DFT results

## CuBe₂GaTe₄ [I4̄], temperature: 300
r2SCAN+rVV10 results
lattice thermal conductivity in its best direction at 300 K by the Boltzmann equation in r2SCAN: 19.62 W/(m K)
mean lattice thermal conductivity with one isotope of each element at 300 K by the Boltzmann equation in r2SCAN: 19.94 W/(m K)
share of the heat-carrying phonons' scattering that is by four-phonon collisions in r2SCAN with dispersion forces at 300 K: 9.3 %
free path beyond which half of the heat is carried at 300 K by the Boltzmann equation in r2SCAN: 228.4 nm
lattice thermal conductivity along a at 300 K by the Boltzmann equation in r2SCAN: 19.62 W/(m K)
lattice thermal conductivity along b at 300 K by the Boltzmann equation in r2SCAN: 19.62 W/(m K)

## ordered MgTe₀.₈S₀.₂ [I4̄], temperature: 300
r2SCAN+rVV10 results
lattice thermal conductivity in its best direction at 300 K by the Boltzmann equation in r2SCAN: 8.12 W/(m K)
mean lattice thermal conductivity with one isotope of each element at 300 K by the Boltzmann equation in r2SCAN: 8.03 W/(m K)
share of the heat-carrying phonons' scattering that is by four-phonon collisions at 300 K by the Boltzmann equation in r2SCAN: 14.0 %
free path beyond which half of the heat is carried at 300 K by the Boltzmann equation in r2SCAN: 168.8 nm
lattice thermal conductivity along a at 300 K by the Boltzmann equation in r2SCAN: 8.12 W/(m K)
lattice thermal conductivity along b at 300 K by the Boltzmann equation in r2SCAN: 8.12 W/(m K)

## CdIn₂GeAs₄ [I4̄2m]
r2SCAN+rVV10 results
lattice thermal conductivity in its best direction at 300 K by the Boltzmann equation in r2SCAN: 10.02 W/(m K)

## Sr₂Sn [Pnma]
r²SCAN results
lattice thermal conductivity in its best direction at 300 K by the Boltzmann equation in r2SCAN: 1.08 W/(m K)

## Al₂GeSe [Pna2₁], temperature: 300
r²SCAN results
lattice thermal conductivity in its best direction at 300 K by the Boltzmann equation in r2SCAN: 19.72 W/(m K)
mean lattice thermal conductivity with one isotope of each element at 300 K by the Boltzmann equation in r2SCAN: 20.05 W/(m K)
share of the heat-carrying phonons' scattering that is by four-phonon collisions at 300 K by the Boltzmann equation in r2SCAN: 8.6 %
free path beyond which half of the heat is carried at 300 K by the Boltzmann equation in r2SCAN: 239.3 nm
lattice thermal conductivity along a at 300 K by the Boltzmann equation in r2SCAN: 17.93 W/(m K)
lattice thermal conductivity along b at 300 K by the Boltzmann equation in r2SCAN: 19.72 W/(m K)

## silver indium ditelluride [I4̄2d]
r2SCAN+rVV10 results
lattice thermal conductivity in its best direction at 300 K by the Boltzmann equation in r2SCAN: 1.67 W/(m K)

## scheelite-type yttrium orthoarsenate
r²SCAN results
lattice thermal conductivity in its best direction at 300 K by the Boltzmann equation in r2SCAN: 12.99 W/(m K)

## AlThSbO₆ [P312]
r²SCAN results
lattice thermal conductivity in its best direction at 300 K by the Boltzmann equation in r2SCAN: 11.39 W/(m K)

## ordered Mg₀.₅Zn₀.₅O [P3m1]
r²SCAN results
lattice thermal conductivity in its best direction at 300 K by the Boltzmann equation in r2SCAN: 51.32 W/(m K)
rise in the lattice thermal conductivity in r2SCAN at 300 K with one isotope of each element: 8.9 %

## ordered Mg₀.₅Cd₀.₅Te₀.₇₅Se₀.₂₅ [C2]
r2SCAN+rVV10 results
lattice thermal conductivity in its best direction at 300 K by the Boltzmann equation in r2SCAN: 4.14 W/(m K)

## monoclinic yttrium oxytungstate
r²SCAN results
lattice thermal conductivity in its best direction at 300 K by the Boltzmann equation in r2SCAN: 5.72 W/(m K)

## magnesium metasilicate perovskite
r²SCAN results
lattice thermal conductivity in its best direction at 300 K by the Boltzmann equation in r2SCAN: 16.09 W/(m K)

## LaScTeO₆ [P312], temperature: 300, grain: 20
r²SCAN results
lattice thermal conductivity in its best direction at 300 K by the Boltzmann equation in r2SCAN: 6.61 W/(m K)
mean lattice thermal conductivity with one isotope of each element at 300 K by the Boltzmann equation in r2SCAN: 6.35 W/(m K)
share of the heat-carrying phonons' scattering that is by four-phonon collisions at 300 K by the Boltzmann equation in r2SCAN: 4.5 %
free path beyond which half of the heat is carried at 300 K by the Boltzmann equation in r2SCAN: 27.5 nm
lattice thermal conductivity along a at 300 K by the Boltzmann equation in r2SCAN: 6.61 W/(m K)
lattice thermal conductivity along b at 300 K by the Boltzmann equation in r2SCAN: 6.61 W/(m K)

## ZnBeTe2 [P-4m2]
r²SCAN results
lattice thermal conductivity in its best direction at 300 K by the Boltzmann equation in r2SCAN: 21.24 W/(m K)

## ordered Mg₀.₅Zn₀.₅TiO₃ [R3]
r²SCAN results
lattice thermal conductivity in its best direction at 300 K by the Boltzmann equation in r2SCAN: 6.55 W/(m K)

## SrZn₂N₂ [P3̄m1]
r²SCAN results
lattice thermal conductivity in its best direction at 300 K by the Boltzmann equation in r2SCAN: 8.94 W/(m K)

## ordered CuGaSe₀.₅S₁.₅ [C2]
r²SCAN results
lattice thermal conductivity in its best direction at 300 K by the Boltzmann equation in r2SCAN: 10.03 W/(m K)

## magnesium aluminum oxide [P2₁/m]
r²SCAN results
lattice thermal conductivity in its best direction at 300 K by the Boltzmann equation in r2SCAN: 11.12 W/(m K)

## LiBaSb [P6₃/mmc]
r²SCAN results
lattice thermal conductivity in its best direction at 300 K by the Boltzmann equation in r2SCAN: 3.67 W/(m K)

## KNdTe2 [R-3m]
r2SCAN+rVV10 results
lattice thermal conductivity in its best direction at 300 K by the Boltzmann equation in r2SCAN: 3.44 W/(m K)

## zinc-blende GaP [F-43m], temperature: 300
r²SCAN results
lattice thermal conductivity in its best direction at 300 K by the Boltzmann equation in r2SCAN: 102.16 W/(m K)
mean lattice thermal conductivity with one isotope of each element at 300 K by the Boltzmann equation in r2SCAN: 113.07 W/(m K)
share of the heat-carrying phonons' scattering that is by four-phonon collisions at 300 K by the Boltzmann equation in r2SCAN: 14.8 %
free path beyond which half of the heat is carried at 300 K by the Boltzmann equation in r2SCAN: 727.4 nm
lattice thermal conductivity along a at 300 K by the Boltzmann equation in r2SCAN: 102.16 W/(m K)
lattice thermal conductivity along b at 300 K by the Boltzmann equation in r2SCAN: 102.16 W/(m K)
lab value: thermal conductivity = 0.77 W/(cm K), or 77 W/(m K) (cubic, 300 K)

## ordered CaZr₀.₅Ti₀.₅GeO₅ [P1̄]
r²SCAN results
lattice thermal conductivity in its best direction at 300 K by the Boltzmann equation in r2SCAN: 3.75 W/(m K)

## ordered CuIn₀.₅Ga₀.₅Te₂ [I4̄]
r²SCAN results
lattice thermal conductivity in its best direction at 300 K by the Boltzmann equation in r2SCAN: 7.97 W/(m K)

## CaMoN₃ [C2/m]
r²SCAN results
lattice thermal conductivity in its best direction at 300 K by the Boltzmann equation in r2SCAN: 9.88 W/(m K)